At the r2SCAN+rVV10 level, Au3RbTe2 in P-3m1 shows an E_form of -0.34 eV atom⁻¹.

According to mBEEF, HfNb2O10W in P4mm (remark: doubtful: it includes the strain energy of another functional's geometry) has an E_form of -2.90 eV atom⁻¹.

At the DFT-PBEsol level, CdMg2N2 in I4/mmm shows an E_form of -0.37 eV atom⁻¹.

According to PET-OMAD-S (machine-learned potential), Ir3Pb2Sn in R32 has an E_form of 0.14 eV atom⁻¹.